1. orthorhombic AgCNS, Te at the Ag position, 1-in-8 replacement: GAM (remark: doubtful: it includes the strain energy of another functional's geometry) energy of substitution 1.63 eV